Simulation summary

r2SCAN meta-GGA run on C at the W(001)/TiN(001) coincidence interface, 1 solute per 0.80 nm², 8:9 surface unit cell match, twist angle 45°, TiN strain -0.2% and -0.2% (remark: not checked against measurements; an idealized interface, with no sites tried inside the TiN) finished: ΔE_FS of an interstitial solute, bulk W site to W fracture surface (negative if bound) = -3.86 eV
rev-vdW-DF2 run on SiI3OCH(CH2N(CH3)2)(CH3)* → SiI2OCH(CH2N(CH3)2)(CH3)* + I* step on NiSi(010) (Ni/Si termination, axes b < a < c) (remark: this method missed its lab check; the surface itself rearranges; it probably has a faster way to split) finished: forward activation barrier from the adsorbed reactant = 0.19 eV
r2SCAN meta-GGA run on ZrSi2 (#63), vacancy-mediated platinum diffusion, replacing Si, paired with a vacancy on the Si sublattice, axis lengths c < a < b finished: q_Bader(Pt) at the transition state = -2.25 e, transition-state platinum magnetic moment = 0 μ_B, transition-state relaxation volume = 6.1 Å3, shortest Pt–Si separation in the transition-state geometry = 2.27 Å, shortest Pt–Zr separation in the transition-state geometry = 2.87 Å
r2SCAN+rVV10 run on one adsorbed Cr atom on the bare (110) surface of NiAl finished: distance to the closest Ni atom at the energetically most favorable site = 2.52 Å, vertical adatom height in the most favourable adsorption site, referenced to the clean surface's outermost atom = 1.87 Å, net Bader charge at the lowest-energy adsorption site = 0.43 e, abs(m_s) of the adatom from Hirshfeld partitioning, lowest-energy adsorption site = 4.43 μ_B